DFT results

rev-vdW-DF2 run on MoCl5 adsorbed on Mo(321) precovered with 10.8 NH per nm², 1.11 nm² cell (remark: the layer rearranges into a higher form than its reference, and a lower one may exist) finished: shortest bond from adsorbate Mo to surface Mo = 2.50 Å, shortest bond from adsorbate Cl to surface Mo = 2.52 Å, longest Mo-Cl bond length within the adsorbate = 2.60 Å